Calculated properties

* Heusler MgNi2Sn (110), thickness t = 6.6 Å: MACE-MPA-0 (machine-learned potential) surface energy σ 1.02 J/m2
* trigonal Al2NP (11-20) (#156), thickness t = 3.5 Å: GGA-PBEsol (remark: doubtful: it includes the strain energy of another functional's geometry) surface energy σ 0.47 J/m2
* wurtzite zinc monoselenide (10-10) (#186), thickness t = 14.0 Å: PET-OMat-S (machine-learned potential) surface energy σ 0.27 J/m2 [lab value: ZnSe (F-43m): surface energy 0.6 J/m² ((110) face, fracture energy, fracture experiments)]
* tetragonal CoNiAl2 (110) (#123), thickness t = 6.0 Å: GGA-PBEsol surface energy σ 2.08 J/m2
* tetragonal PtNi3Al4 (110) (#123), thickness t = 6.1 Å: LDA (remark: doubtful: it includes the strain energy of another functional's geometry) surface energy σ 1.93 J/m2
* cubic NaAsF6 (sodium hexafluoroarsenate(V)) (#225), (001)-oriented surface, thickness t = 8.1 Å: PET-MAD-S 1.6 (machine-learned potential) surface energy σ 0.15 J/m2
* hexagonal WAl5 (10-10) (#182), thickness t = 4.2 Å: LDA surface energy σ 2.17 J/m2
* tellurium-I (0001), thickness t = 6.0 Å: LDA surface energy σ 0.29 J/m2
* monoclinic KNiS2 (001) (#15), thickness t = 7.6 Å: MACE-MPA-0 (machine-learned potential) surface energy σ 0.35 J/m2
* monoclinic AgCu2Sn2 (100) (#12), thickness t = 11.6 Å: GGA-PBE (remark: doubtful: it includes the strain energy of another functional's geometry) surface energy σ 0.60 J/m2
* fluorite-type Al2Cu (110) (#225), thickness t = 4.1 Å: GGA-PBEsol surface energy σ 1.39 J/m2
* ferroelectric lithium metaniobate (11-20) (#161), thickness t = 5.2 Å: r²SCAN surface energy σ 1.08 J/m2
* LiC6 (P6/mmm), (10-10) surface, 14.9 Å film: PET-OMat-S (machine-learned potential) surface energy σ 3.77 J/m2
* Cd2Hg2SeTe3 (R3m), (11-20) surface, 11.6 Å film: GGA-PBE surface energy σ 0.15 J/m2
* HfWNi4 (C2/m), (100) surface, 11.7 Å film: GGA-PBEsol surface energy σ 2.61 J/m2
* reidite (zirconium(IV) silicate) (#88), (001)-oriented surface, thickness t = 13.1 Å: PET-OMAD-S (machine-learned potential) surface energy σ 1.05 J/m2